Relaxed structures from a DFT study of Si2Cl6 adsorbed on bare GaN(10-10)

They can include metastable forms and reference structures, such as a clean host or a free molecule. Learned potentials proposed many of the starting structures, and made any amorphous part.

A slab (Cl6Ga48N48Si2), relaxed in r2SCAN+rVV10 with the first 48 atoms held:
104
Lattice="10.8451 0 0 -4.9375 9.0948 0 0 0 30" pbc="T T F"
N 8.517 0.959 5
N 0.464 2.475 5
N 3.256 3.991 5
N 6.048 5.507 5
N -2.005 7.022 5
N 0.787 8.538 5
Ga 1.319 0.9 5.248
Ga 4.111 2.416 5.248
Ga 6.903 3.932 5.249
Ga -1.15 5.448 5.248
Ga 1.642 6.963 5.248
Ga 4.434 8.479 5.248
Ga 6.825 0.746 5.797
Ga -1.228 2.262 5.797
Ga 1.564 3.777 5.797
Ga 4.356 5.293 5.797
Ga -3.697 6.809 5.797
Ga -0.904 8.325 5.797
N 3.105 0.939 5.881
N 5.897 2.455 5.882
N -2.155 3.97 5.882
N 0.637 5.486 5.881
N 3.429 7.002 5.881
N -4.624 8.518 5.881
N 7.118 0.207 7.729
N -0.935 1.723 7.729
N 1.857 3.238 7.729
N 4.649 4.754 7.729
N -3.404 6.27 7.729
N -0.612 7.786 7.729
Ga -0.011 0.02 7.779
Ga 2.781 1.536 7.779
Ga 5.574 3.052 7.779
Ga -2.48 4.567 7.779
Ga 0.313 6.083 7.779
Ga 3.105 7.599 7.779
N 1.699 0.199 8.649
Ga 8.215 1.515 8.622
N 4.491 1.715 8.649
Ga 0.163 3.03 8.622
N 7.283 3.232 8.65
Ga 2.955 4.546 8.622
N -0.769 4.747 8.649
Ga 5.747 6.062 8.622
N 2.023 6.262 8.649
Ga -2.306 7.577 8.622
N 4.815 7.778 8.649
Ga 0.486 9.093 8.622
Ga 1.387 0.766 10.496
N 8.517 0.951 10.468
Ga 4.187 2.271 10.509
N 0.468 2.476 10.467
Ga 6.971 3.79 10.498
N 3.248 3.981 10.49
Ga -1.07 5.307 10.501
N 6.045 5.513 10.486
Ga 1.728 6.827 10.504
N -2.001 7.024 10.48
Ga 4.519 8.342 10.517
N 0.785 8.539 10.483
Ga -1.245 2.3 11.332
Ga 6.811 0.774 11.359
N 3.069 0.946 11.415
N 5.882 2.477 11.391
Ga 1.528 3.806 11.373
N 8.665 3.999 11.368
Ga 4.332 5.321 11.354
N 0.63 5.519 11.379
Ga -3.701 6.838 11.356
N 3.425 7.032 11.404
Ga -0.915 8.344 11.369
N -4.608 8.553 11.446
N 7.144 0.179 13.247
N -0.917 1.696 13.16
N -3.401 6.266 13.246
N -0.603 7.78 13.245
Ga 10.805 0.001 13.327
Ga 2.851 1.552 13.269
Ga 5.599 3.013 13.323
N 1.84 3.19 13.261
Ga -2.458 4.527 13.285
N 4.655 4.72 13.253
Ga 0.333 6.045 13.298
Ga 3.125 7.566 13.337
Ga 8.166 1.656 13.868
Ga 2.863 4.661 13.896
Ga 5.66 6.191 13.883
Ga 5.385 0.116 13.968
Ga 0.059 3.131 14.028
N -0.775 4.752 14.038
Ga -2.305 7.58 14.027
N 4.5 1.706 14.093
N 7.295 3.229 14.105
N 2.025 6.251 14.11
N 4.827 7.779 14.15
N 1.743 0.208 14.36
Si 1.822 0.639 16.061
Cl -0.195 2.081 16.069
Cl -1.679 6.521 16.228
Cl 0.757 8.681 16.418
Cl 2.73 2.41 16.741
Si -1.292 8.473 16.962
Cl -4.289 8.538 17.311
Cl -1.17 8.383 18.986

A slab (Cl6Ga48N48Si2), relaxed in r2SCAN+rVV10 with the first 48 atoms held:
104
Lattice="10.8451 0 0 -4.9375 9.0948 0 0 0 30" pbc="T T F"
N 8.517 0.959 5
N 0.464 2.475 5
N 3.256 3.991 5
N 6.048 5.507 5
N -2.005 7.022 5
N 0.787 8.538 5
Ga 1.319 0.9 5.248
Ga 4.111 2.416 5.248
Ga 6.903 3.932 5.249
Ga -1.15 5.448 5.248
Ga 1.642 6.963 5.248
Ga 4.434 8.479 5.248
Ga 6.825 0.746 5.797
Ga -1.228 2.262 5.797
Ga 1.564 3.777 5.797
Ga 4.356 5.293 5.797
Ga -3.697 6.809 5.797
Ga -0.904 8.325 5.797
N 3.105 0.939 5.881
N 5.897 2.455 5.882
N -2.155 3.97 5.882
N 0.637 5.486 5.881
N 3.429 7.002 5.881
N -4.624 8.518 5.881
N 7.118 0.207 7.729
N -0.935 1.723 7.729
N 1.857 3.238 7.729
N 4.649 4.754 7.729
N -3.404 6.27 7.729
N -0.612 7.786 7.729
Ga -0.011 0.02 7.779
Ga 2.781 1.536 7.779
Ga 5.574 3.052 7.779
Ga -2.48 4.567 7.779
Ga 0.313 6.083 7.779
Ga 3.105 7.599 7.779
N 1.699 0.199 8.649
Ga 8.215 1.515 8.622
N 4.491 1.715 8.649
Ga 0.163 3.03 8.622
N 7.283 3.232 8.65
Ga 2.955 4.546 8.622
N -0.769 4.747 8.649
Ga 5.747 6.062 8.622
N 2.023 6.262 8.649
Ga -2.306 7.577 8.622
N 4.815 7.778 8.649
Ga 0.486 9.093 8.622
N -2.003 7.02 10.443
Ga 1.388 0.77 10.492
N 8.502 0.954 10.495
Ga 4.185 2.289 10.495
N 0.472 2.478 10.48
Ga 6.973 3.788 10.504
N 3.263 3.998 10.495
Ga -1.08 5.303 10.496
N 6.041 5.5 10.46
Ga 1.731 6.824 10.507
Ga 4.518 8.346 10.513
N 0.778 8.534 10.487
Ga -3.706 6.838 11.321
Ga 6.79 0.75 11.392
N 3.097 0.949 11.42
Ga -1.24 2.289 11.355
N 5.861 2.463 11.425
Ga 1.548 3.821 11.366
N 8.672 3.979 11.374
Ga 4.36 5.34 11.392
N 0.62 5.514 11.371
N 3.429 7.041 11.396
Ga -0.929 8.31 11.369
N -4.608 8.568 11.431
N -3.397 6.261 13.098
Ga 2.802 1.503 13.22
N -0.899 1.687 13.24
N 1.883 3.193 13.249
N -0.683 7.774 13.214
N 7.087 0.174 13.297
Ga 5.64 3.076 13.288
Ga -2.467 4.55 13.283
N 4.694 4.754 13.271
Ga 0.321 6.063 13.284
Ga 3.149 7.561 13.331
Ga 5.872 9.052 13.325
Ga 8.152 1.634 13.882
Ga 2.896 4.695 13.949
Ga 0.086 3.178 13.959
N 7.306 3.217 14.104
N -0.781 4.771 14.067
Ga 5.779 6.179 14.062
N 2.009 6.276 14.06
Ga -2.343 7.449 14.148
Ga 0.451 9.002 14.137
N 4.504 1.726 14.245
N 4.832 7.766 14.153
N 1.772 0.183 14.366
Si 4.027 1.999 15.88
Si 1.952 0.852 15.956
Cl 7.371 6.264 15.95
Cl 0.406 2.313 16.244
Cl 3.434 4.053 16.217
Cl -0.08 8.162 16.15
Cl 5.494 1.987 17.289
Cl -3.224 8.922 17.683

A slab (Cl6Ga48N48Si2), relaxed in r2SCAN+rVV10 with the first 48 atoms held:
104
Lattice="10.8451 0 0 -4.9375 9.0948 0 0 0 30" pbc="T T F"
N 8.517 0.959 5
N 0.464 2.475 5
N 3.256 3.991 5
N 6.048 5.507 5
N -2.005 7.022 5
N 0.787 8.538 5
Ga 1.319 0.9 5.248
Ga 4.111 2.416 5.248
Ga 6.903 3.932 5.249
Ga -1.15 5.448 5.248
Ga 1.642 6.963 5.248
Ga 4.434 8.479 5.248
Ga 6.825 0.746 5.797
Ga -1.228 2.262 5.797
Ga 1.564 3.777 5.797
Ga 4.356 5.293 5.797
Ga -3.697 6.809 5.797
Ga -0.904 8.325 5.797
N 3.105 0.939 5.881
N 5.897 2.455 5.882
N -2.155 3.97 5.882
N 0.637 5.486 5.881
N 3.429 7.002 5.881
N -4.624 8.518 5.881
N 7.118 0.207 7.729
N -0.935 1.723 7.729
N 1.857 3.238 7.729
N 4.649 4.754 7.729
N -3.404 6.27 7.729
N -0.612 7.786 7.729
Ga -0.011 0.02 7.779
Ga 2.781 1.536 7.779
Ga 5.574 3.052 7.779
Ga -2.48 4.567 7.779
Ga 0.313 6.083 7.779
Ga 3.105 7.599 7.779
N 1.699 0.199 8.649
Ga 8.215 1.515 8.622
N 4.491 1.715 8.649
Ga 0.163 3.03 8.622
N 7.283 3.232 8.65
Ga 2.955 4.546 8.622
N -0.769 4.747 8.649
Ga 5.747 6.062 8.622
N 2.023 6.262 8.649
Ga -2.306 7.577 8.622
N 4.815 7.778 8.649
Ga 0.486 9.093 8.622
N 0.788 8.535 10.443
Ga 1.385 0.769 10.495
N 8.526 0.962 10.459
Ga 4.182 2.287 10.491
N 0.454 2.473 10.494
Ga 6.969 3.79 10.513
N 3.249 3.986 10.479
Ga -1.081 5.297 10.506
N 6.06 5.517 10.496
Ga 1.726 6.825 10.496
N -1.996 7.028 10.487
Ga 4.517 8.342 10.503
Ga 6.806 0.769 11.32
N 3.102 0.951 11.42
Ga 9.576 2.284 11.392
N 5.847 2.468 11.431
Ga 1.537 3.816 11.365
N 8.657 3.991 11.396
Ga 4.34 5.318 11.354
N 0.622 5.516 11.371
Ga -3.68 6.841 11.391
N 3.432 7.021 11.374
Ga -0.879 8.337 11.369
N -4.611 8.554 11.425
N 7.122 0.196 13.098
Ga 2.796 1.502 13.219
N 1.881 3.192 13.248
N 4.659 4.703 13.239
N -0.562 7.839 13.215
N 9.887 1.684 13.271
Ga 5.641 3.037 13.325
Ga 8.375 4.509 13.33
Ga 0.325 6.065 13.284
N -3.359 6.277 13.296
Ga 3.112 7.579 13.283
Ga 5.841 9.072 13.289
Ga 0.071 3.16 13.949
Ga 5.681 6.179 13.879
Ga 2.872 4.692 13.959
Ga 8.1 1.55 14.062
N -0.773 4.765 14.06
N 2.009 6.286 14.066
Ga -2.211 7.557 14.137
N 4.814 7.751 14.105
Ga 0.614 9.055 14.146
N 1.684 0.195 14.246
N 7.285 3.209 14.153
N 4.466 1.646 14.365
Si 1.72 0.744 15.881
Cl 7.16 0.262 15.951
Si 3.81 1.861 15.955
Cl 0.32 2.362 16.215
Cl 3.426 3.953 16.242
Cl -1.221 7.544 16.152
Cl -4.006 8.611 17.298
Cl 4.8 1.506 17.683
